{"formula": "the reaction SiF(CH3)3* → SiF(CH3)2* + CH3* on Mo(110)", "xc": "optB88-vdW//rev-vdW-DF2", "remark": "the same calculation in rev-vdW-DF2 missed its lab check; a lower path, on which other bonds change too, may exist", "energy barrier for the surface reaction from the adsorbed initial state [eV]": 1.65, "apparent activation energy relative to the gas-phase reactant [eV]": 1.01}
{"formula": "the reaction RhCp(CO)2* → Rh(CO)2* + (Cp)* on Rh(111) precovered with 5.1 O per nm²", "case": "1.57 nm² cell", "xc": "rev-vdW-DF2", "remark": "this method missed its lab check on clean surfaces' barriers; a lower path may have been missed; DFT didn't follow the whole path", "energy barrier for the surface reaction from the adsorbed initial state [eV]": 1.39, "apparent activation energy relative to the gas-phase reactant [eV]": -1.35}
{"formula": "detachment of acac from BH2 in BH2OC(CH3)(CHC(CH3)(O))* on Ru(0001), with both fragments remaining adsorbed", "case": "acac: acetylacetonate", "xc": "r2SCAN+rVV10//rev-vdW-DF2", "remark": "the same calculation in rev-vdW-DF2 missed its lab check", "energy barrier for the surface reaction from the adsorbed initial state [eV]": 1.10, "apparent activation energy relative to the gas-phase reactant [eV]": -2.19}
{"formula": "the reaction CH* → C* + H* on Ir(111)", "xc": "RPBE//rev-vdW-DF2", "energy barrier for the surface reaction from the adsorbed initial state [eV]": 1.17}
{"formula": "reaction Hf(N(CH3)2)3(NH2)* → Hf(N(CH3)2)2(NH2)* + N(CH3)2* on Hf/N-terminated HfN(100)", "xc": "RPBE//rev-vdW-DF2", "energy barrier for the surface reaction from the adsorbed initial state [eV]": 1.06}
{"formula": "the reaction CH3CHCH2* → CH3CHCH* + H* on Si-terminated NiSi2(111)", "xc": "RPBE//rev-vdW-DF2", "energy barrier for the surface reaction from the adsorbed initial state [eV]": 1.46, "apparent activation energy relative to the gas-phase reactant [eV]": 1.13}
{"formula": "dissociation of adsorbed CH3CCH3 into adsorbed CH3CCH2 and adsorbed H on the Si-terminated (021) surface of C49-TiSi2 (indexed with a < c < b)", "xc": "optB88-vdW//rev-vdW-DF2", "remark": "the same calculation in rev-vdW-DF2 missed its lab check", "energy barrier for the surface reaction from the adsorbed initial state [eV]": 0.55}
{"formula": "(CH3)3CN* → CH3C(CH2)(CH3)N* + H* on the Si-terminated (10-11) surface of hexagonal MoSi2", "xc": "rev-vdW-DF2", "remark": "this method missed its lab check; the surface itself rearranges", "energy barrier for the surface reaction from the adsorbed initial state [eV]": 1.72}
{"formula": "Ta(HI)NI3* → TaNI3* + HI* on TaN(10-11) (ε phase, N-term.)", "xc": "rev-vdW-DF2", "remark": "this method missed its lab check; the path may rise further; only an estimate, as no saddle converged", "energy barrier for the surface reaction from the adsorbed initial state [eV]": 0.00}
{"formula": "Al(CH2CHCH2)Cl(a) → Al(CH2CHCH2)(a) + Cl(a) on RhAl(110)-Al/Rh", "xc": "r2SCAN+rVV10//rev-vdW-DF2", "remark": "the same calculation in rev-vdW-DF2 missed its lab check", "energy barrier for the surface reaction from the adsorbed initial state [eV]": 0.58}
{"formula": "elementary step Mo(NH3)Cl2* → MoCl2* + NH3* on the Mo/N termination of β-Mo2N(001)", "xc": "rev-vdW-DF2", "remark": "this method missed its lab check", "energy barrier for the surface reaction from the adsorbed initial state [eV]": 0.88}
{"formula": "SiCl2I2* → SiCl2I* + I* on the Si-terminated tetragonal WSi2(112) surface", "xc": "rev-vdW-DF2", "remark": "this method missed its lab check; an adsorbate has partly split", "energy barrier for the surface reaction from the adsorbed initial state [eV]": 0.07}
{"formula": "the reaction HCN* → CN* + H* on Si-terminated CoSi2(111)", "xc": "r2SCAN+rVV10//rev-vdW-DF2", "remark": "the same calculation in rev-vdW-DF2 missed its lab check", "energy barrier for the surface reaction from the adsorbed initial state [eV]": 1.25, "apparent activation energy relative to the gas-phase reactant [eV]": -0.37}
{"formula": "scission of surface-bound CCCCC into surface-bound CCC and C2 on the Al/Ir termination of IrAl(110)", "xc": "rev-vdW-DF2", "remark": "this method missed its lab check", "energy barrier for the surface reaction from the adsorbed initial state [eV]": 1.23}
{"formula": "C2H4* → CH2CH* + H* on Si-terminated TiSi(210) (b < c < a)", "xc": "RPBE//rev-vdW-DF2", "energy barrier for the surface reaction from the adsorbed initial state [eV]": 0.83, "apparent activation energy relative to the gas-phase reactant [eV]": 0.83}
{"formula": "reaction Ni(iPr-amd)2* → Ni(CH3CH(CH3)NC(CH3)NC(CH3)CH3)(iPr-amd)* + H* on Ni-terminated δ-Ni2Si(100) (axes b < a < c)", "case": "iPr-amd: N,N'-diisopropylacetamidinate", "xc": "rev-vdW-DF2", "remark": "this method missed its lab check; the barrier may be too low, as DFT didn't follow the whole path", "energy barrier for the surface reaction from the adsorbed initial state [eV]": 0.90, "apparent activation energy relative to the gas-phase reactant [eV]": -2.30}
{"formula": "Cl loss from adsorbed cyclo[C(CH3)(SiCl2)CHCHCHCH] to give adsorbed cyclo[C(CH3)(SiCl)CHCHCHCH] and adsorbed Cl on Sc/Si-terminated ScSi(010) (axes ordered c < a < b)", "xc": "r2SCAN+rVV10//rev-vdW-DF2", "remark": "the same calculation in rev-vdW-DF2 missed its lab check", "energy barrier for the surface reaction from the adsorbed initial state [eV]": 0.38}
{"formula": "dissociation of adsorbed CH3CHCH2 into CH3CHCH* and H* on Al-terminated RuAl(100)", "xc": "RPBE//rev-vdW-DF2", "energy barrier for the surface reaction from the adsorbed initial state [eV]": 1.28, "apparent activation energy relative to the gas-phase reactant [eV]": 1.03}
{"formula": "CH3CHCH2(a) → CH3CHCH(a) + H(a) on NiAl(110)-Al/Ni", "xc": "RPBE//rev-vdW-DF2", "remark": "the reactant is unbound in this method, so this means little", "energy barrier for the surface reaction from the adsorbed initial state [eV]": 0.94}
{"formula": "CH3* → CH2* + H* on Si-terminated HfSi(210) (b < c < a)", "xc": "optB88-vdW//rev-vdW-DF2", "remark": "the same calculation in rev-vdW-DF2 missed its lab check", "energy barrier for the surface reaction from the adsorbed initial state [eV]": 0.85}
{"formula": "the reaction CH3C* → CH2C* + H* on Si-terminated MnP-type RhSi(011) (axes b < a < c)", "xc": "rev-vdW-DF2", "remark": "this method missed its lab check", "energy barrier for the surface reaction from the adsorbed initial state [eV]": 0.58}
{"formula": "reaction CH2NH2* → CH2NH* + H* on Si-terminated ZrSi2(021) (axes c < a < b)", "xc": "rev-vdW-DF2", "remark": "this method missed its lab check", "energy barrier for the surface reaction from the adsorbed initial state [eV]": 1.30}
{"formula": "reaction Cu(CH3N(CH3)CH2CH(CH2)O)(dmap)* → Cu(dmap)* + CH3N(CH3)CH2CH(CH2)O* on Al-terminated θ-CuAl2(001)", "case": "dmap: 1-dimethylamino-2-propoxide", "xc": "r2SCAN+rVV10//rev-vdW-DF2", "remark": "the same calculation in rev-vdW-DF2 missed its lab check; a bond is so stretched that an adsorbate may be little more than its pieces; the barrier may be too low, as DFT didn't follow the whole path", "energy barrier for the surface reaction from the adsorbed initial state [eV]": 0.39}
{"formula": "CH3I(ads) → CH3(ads) + I(ads) on the W(110) surface", "xc": "RPBE//rev-vdW-DF2", "energy barrier for the surface reaction from the adsorbed initial state [eV]": 0.36, "apparent activation energy relative to the gas-phase reactant [eV]": -0.17}
{"formula": "reaction Sc(acac)* → Sc* + acac* on Al/Sc-terminated Al3Sc(111)", "case": "acac: acetylacetonate", "xc": "rev-vdW-DF2", "remark": "this method missed its lab check; an earlier saddle may be higher", "energy barrier for the surface reaction from the adsorbed initial state [eV]": 1.82}
{"formula": "dissociation step *CH3C(CH2)(CH3)NH2 → *CH3C(CH2)CH3 + *NH2 on the (111) facet of Cu", "xc": "optB88-vdW//rev-vdW-DF2", "remark": "the same calculation in rev-vdW-DF2 missed its lab check", "energy barrier for the surface reaction from the adsorbed initial state [eV]": 1.07}
{"formula": "decomposition of N2* to 2 N* on Al-terminated Al3Ta(110)", "xc": "optB88-vdW//rev-vdW-DF2", "remark": "the same calculation in rev-vdW-DF2 missed its lab check", "energy barrier for the surface reaction from the adsorbed initial state [eV]": 0.13, "apparent activation energy relative to the gas-phase reactant [eV]": -0.01}
{"formula": "CH3O(a) → HCHO(a) + H(a) on NiSi(111)-Ni/Si", "xc": "rev-vdW-DF2", "remark": "this method missed its lab check", "energy barrier for the surface reaction from the adsorbed initial state [eV]": 1.56}
{"formula": "the reaction Al(CH3CH(CH2)CH3)I2* → AlI2* + CH3CH(CH2)CH3* on Al-terminated Al3Ti(110)", "xc": "RPBE//rev-vdW-DF2", "remark": "an adsorbate has partly split", "energy barrier for the surface reaction from the adsorbed initial state [eV]": 0.45}
{"formula": "HI* → H* + I* on Al/Co-terminated CoAl(110)", "xc": "rev-vdW-DF2", "remark": "this method missed its lab check; the saddle is mainly another motion than the bond's breaking", "energy barrier for the surface reaction from the adsorbed initial state [eV]": 0.03, "apparent activation energy relative to the gas-phase reactant [eV]": -0.63}